Calculated properties

| crystal | space group | theory | remark | formation energy [eV/atom] |
|---|---|---|---|---|
| rhombohedral Li4CaSb2 | R-3m | RPA@r2SCAN | doubtful: it includes the strain energy of another functional's geometry | -0.9 |